{"formula": "H-passivated 2×1 Ge(100) surface with each dimer atom capped by a single H", "case": "recoil ejection of GeH from the surface, kick 25° from the outward normal at a random open azimuth to the whole GeH group, which has 3 Ge-Ge bonds to the surface and whose Ge lies 1.45 Å below the highest atom, 1.28 nm² cell at 0 K", "xc": "PBEsol on r²SCAN geometries", "remark": "the same calculation in r2SCAN missed its lab check on differences between elements' cohesive energies", "frozen-atom removal energy (to take neutral GeH far away with every atom frozen) [eV]": 5.84}
{"formula": "rearranged form of amorphous HfO2 with F, then modified (added HF: 0.8 per nm²)", "case": "recoil ejection of OH from the surface, kick along the outward normal to the group OH as a whole, which has 2 O-Hf bonds to the surface and whose O lies 2.52 Å below the highest atom, 1.19 nm² cell at 0 K", "xc": "HSE06 on r²SCAN geometries", "remark": "not checked against measurements; a learned potential made the glass", "frozen-atom removal energy (to take neutral OH far away with every atom frozen) [eV]": 6.40}
{"formula": "bare β-Si3N4(10-10)", "case": "recoil ejection of N from the surface, kick along the outward normal to the N atom, which has 3 N-Si bonds to the surface and lies 0.02 Å below the highest atom, 1.32 nm² cell at 0 K", "xc": "PBEsol on r²SCAN geometries", "remark": "not checked against measurements", "frozen-atom removal energy (to take neutral N far away with every atom frozen) [eV]": 10.19}
{"formula": "H-terminated Si(110) (one H per surface Si atom)", "case": "recoil ejection of H from the surface, highest-lying H (1 H-Si bond to the surface) kicked 50° from the outward normal at a random open azimuth, 1.25 nm² in-plane cell, 0 K", "xc": "RPBE on r²SCAN geometries", "remark": "the same calculation in r2SCAN missed its lab check on differences between elements' cohesive energies", "frozen-atom removal energy (to take neutral H far away with every atom frozen) [eV]": 3.33}
{"formula": "initially bare Mo(100), then modified (added F: 1.3 per nm²)", "case": "recoil ejection of F from the surface, kick along the outward normal to the F atom, which has 2 F-Mo bonds to the surface and is outermost, 0.79 nm² cell at 0 K", "xc": "r²SCAN", "remark": "this method missed its lab check on differences between elements' cohesive energies", "frozen-atom removal energy (to take neutral F far away with every atom frozen) [eV]": 5.52}
{"formula": "GaN(101̄0) fully terminated with F on the top Ga atoms and H on the top N atoms, one per atom", "case": "recoil ejection of GaF from the surface, recoil group: whole GaF, direction: outward normal, Ga-N bonds to surface: 3, depth of group's Ga below highest atom: 1.60 Å, cell: 0.99 nm², temperature: 0 K", "xc": "HSE06 on r²SCAN geometries", "remark": "not checked against measurements", "frozen-atom removal energy (to take neutral GaF far away with every atom frozen) [eV]": 6.85}
{"formula": "pristine Cu(111) after an uptake of 13.7 N atoms nm⁻²", "case": "recoil ejection of N from the surface, N knocked outward at 0° to the surface normal, no atom higher, 4 N-Cu bonds to the substrate, 0.66 nm² supercell at 0 K", "xc": "RPBE on r²SCAN geometries", "remark": "the same calculation in r2SCAN missed its lab check on differences between elements' cohesive energies", "frozen-atom removal energy (to take neutral N far away with every atom frozen) [eV]": 5.16}
{"formula": "α-quartz SiO₂(0001), geminal silanol density 9.7 nm⁻², OH-to-Cl conversion 9.7 nm⁻²", "case": "recoil ejection of OSiCl3 from the surface, recoil group: whole OSiCl₃, direction: outward normal, surface attachment: 1 O-Si bond, depth of group's O below highest atom: 2.95 Å, cell: 1.44 nm², temperature: 0 K", "xc": "r²SCAN+rVV10 on r²SCAN geometries", "remark": "not checked against measurements", "frozen-atom removal energy (to take neutral OSiCl3 far away with every atom frozen) [eV]": 6.30}
{"formula": "fluorinated rutile SnO2(110), with 4.7 terminal F and 4.7 bridging F per nm²", "case": "recoil ejection of F from the surface, fluorine at the very top of the slab, attached through 1 F–Sn bond, recoiling perpendicularly outward, 0 K, 1.29 nm² cell", "xc": "PBEsol on r²SCAN geometries", "remark": "not checked against measurements; not converged with the k-mesh", "frozen-atom removal energy (to take neutral F far away with every atom frozen) [eV]": 4.27}
{"formula": "Si0.5Ge0.5(100)-(2×1), with one H on each dimer atom, then modified (added HF: 4.9 per nm²)", "case": "recoil ejection of GeH2SiF3 from the surface, kick along the outward normal to the group GeH2SiF3 as a whole, which has 1 Ge-Si bond to the surface and whose Ge lies 1.66 Å below the highest atom, 1.22 nm² cell at 0 K", "xc": "RPBE on r²SCAN geometries", "remark": "not checked against measurements", "frozen-atom removal energy (to take neutral GeH2SiF3 far away with every atom frozen) [eV]": 2.28}
{"formula": "monolayer of MoS2, then modified (S replaced by Cl: 2.9 per nm²)", "case": "recoil ejection of MoCl from the surface, kick along the outward normal to the group MoCl as a whole with ligands that it shared with its neighbours, which has 4 Mo-S, 1 Mo-Cl and 2 Cl-Mo bonds to the surface and whose Mo lies 1.90 Å below the highest atom, 1.40 nm² cell at 0 K", "xc": "RPBE on r²SCAN geometries", "remark": "not checked against measurements", "frozen-atom removal energy (to take neutral MoCl far away with every atom frozen) [eV]": 7.87}